Calculated properties

crystal; symmetry; system; functional; remark; isotropic ¹⁷⁷Hf hyperfine coupling a [MHz]; axial ¹⁷⁷Hf hyperfine coupling b (A∥ = a + 2b) [MHz]
monoclinic HfO2; P21/c; complex formed by a strontium-for-hafnium substitution and hydrogen at an interstitial site (Sr_{Hf}–H_{i}), charge 0, spin 1/2, about C1 symmetry, nucleus: Hf with 7 O at 2.04 to 2.23 Å, 3.06 Å from the atom with the most spin; DD-PBE0 on HSE06 geometries; "this charge is never the stable one; the isotropic part lacks core polarization"; -6.80; -0.30